Simulation summary

MgRhCuSn (space group F-43m, No. 216) | BEEF-vdW | average DOS within approximately ±0.2 eV of the Fermi level: 0.404 states/eV per atom | average electron speed at the Fermi level: 8.066 10⁵ m/s
Pb3Sn2STe4 (space group R3m, No. 160), (11-20) surface, 8.9 Å thick film | vdW-DF2 (remark: doubtful: it includes the strain energy of another functional's geometry) | surface formation energy: 0.23 J m⁻²
Co2Pt, slab cut parallel to the (001) plane, approximately 11 Å thick | WC | magnetic moment per atom: 1.36 Bohr magnetons per atom
IrPt3 (space group Pm-3m, No. 221), neutral vacant Ir site, 32 atoms per supercell | BEEF-vdW | average DOS within approximately ±0.4 eV of the Fermi level: 1.501 states/eV per atom
Pt2Ge (space group P31m, No. 157), W on the Pt site (11-fold site), 1-in-18 replacement | r2SCAN | average DOS within approximately ±0.4 eV of the Fermi level: 0.312 states/eV per atom
CuInS2 (copper indium sulfide) (space group Pna2_1, No. 33), (010) surface, 15.5 Å thick film | HSE06 | average nearest-neighbor distance: 2.346 Å | z_max − z_min of the slab's atomic positions: 14.20 Å | separation of the closest pair of atoms: 2.235 Å
Hf2ZrCrN4 (space group Pmmm, No. 47) | HISS | magnetic moment per atom: 0.38 Bohr magnetons per atom
SiAs2 (silicon diarsenide), neutral vacant Si site (site 2 of 2) in a sheet, 48 atoms per supercell | HISS | conduction band minimum below the vacuum level: 4.79 eV
ilmenite nickel titanate, Ga on the Ti site, 1-in-8 replacement | PBEsol (remark: not the ground state) | energy of substitution: 4.58 eV
MgHgPbSiP4 (space group I-4, No. 82) | LDA | formation enthalpy: -0.14 eV atom⁻¹
ZnSeF (space group C2, No. 5), (100) surface, 13.6 Å thick film | HSEsol (remark: doubtful: it includes the strain energy of another functional's geometry) | surface formation energy: 0.34 J m⁻²
Zr4N3 (space group I4/mmm, No. 139), (100) surface, 11.4 Å thick film | HSEsol | calculated energy gap: 0.00 eV